DFT results

With HISS, we obtain for orthorhombic Be8HfTa3 (Fmmm, no. 69) an atomic volume of 11.6 Å³/atom.